compound  space group  case  method  remark  result
4H-SiC  -  V_C–F_C center, lowest-energy structure taken separately for each charge  r2SCAN meta-GGA  not checked against measurements  relaxation volume (charge 0) 4.4 Å³; slope of the formation energy with tensile biaxial strain in the (001) plane (charge 0) -75 meV/%; slope of the formation energy with tensile strain under uniaxial stress along [100] (charge 0, minimum over orientations) -128 meV/%; slope of the formation energy with tensile strain under uniaxial stress along [100] (charge 0, maximum over orientations) 39 meV/%
AlN (aluminum nitride)  -  O_N–Mg_Al center, lowest-energy structure taken separately for each charge  HSE06 hybrid DFT  not checked against measurements  relaxation volume (charge 0) 3.1 Å³; slope of the formation energy with tensile biaxial strain in the (001) plane (charge 0) -82 meV/%; slope of the formation energy with tensile strain under uniaxial stress along [100] (charge 0, minimum over orientations) -32 meV/%; slope of the formation energy with tensile strain under uniaxial stress along [100] (charge 0, maximum over orientations) -24 meV/%
bixbyite In₂O₃  Ia3̄  Ru_In, lowest-energy structure taken separately for each charge  r2SCAN meta-GGA  not checked against measurements  relaxation volume (charge +2, Fermi level at the valence band top) -3.9 Å³; relaxation volume (charge +2, Fermi level at the conduction band bottom) 6.9 Å³
Si  Fd3̄m  Sb_Si at the (111) CTB, q = 0, including its carrier, as in heavily doped material  r²SCAN (VASP)  -  relaxation volume (far from the fault) 9.6 Å³